transition-state theory on rev-vdW-DF2//r2SCAN+rVV10 gives the reaction HfCl4 → HfCl3* + Cl* at a full inhibitor layer of benzoic acid (bound by PhCOOH + OH* → C7H5O2* + H2O; 5.0 per nm²), less one molecule per cell, on a-HfO₂ slab with 6.7 surface OH per nm² (1.19 nm² supercell, gas pressure 10 Pa) (remark: not checked against measurements; from a constrained structure, not a true saddle; one patch of a glass that a learned potential made; the product can fall back, so it assumes a further step that takes 1 s; the top may be a constrained point on the way into the layer; with estimated vibrations) a log10 of the net turnover frequency in s⁻¹ at 150 °C, neglecting competing reactions of -11.7, a log10 of the net turnover frequency in s⁻¹ at 250 °C, neglecting competing reactions of -12.0 and a log10 of the net turnover frequency in s⁻¹ at 350 °C, neglecting competing reactions of -12.2.